DFT results

When dicarbonyl(methylcyclopentadienyl)(nitrosyl)molybdenum adsorbed on bare Ru(0001) slab (in-plane cell area 1.01 nm²) is calculated with r2SCAN+rVV10, the molecular adsorption energy (negative if bound) is -5.00 eV.
When bis(ethylcyclopentadienyl)ruthenium adsorbed on bare Mo(110) slab (in-plane cell area 1.12 nm²) is calculated with r2SCAN+rVV10 (remark: the adsorbed molecule has a nearly broken bond), the molecular adsorption energy (negative if bound) is -3.40 eV.